Computed values

MnFeAgAl3 in I4/mmm was studied in PET-OMat-S (machine-learned potential), where its formation energy equals -0.2 eV per atom.
MoTiCAs in P-6m2 was studied in SCAN, where its formation energy equals -0.6 eV per atom.
Pt6NbTi in P4/mmm was studied in HSE06, where its formation energy equals -0.8 eV per atom.
Ni3IrSc2 in R-3m was studied in rSCAN (remark: doubtful: it includes the strain energy of another functional's geometry), where its formation energy equals -0.6 eV per atom.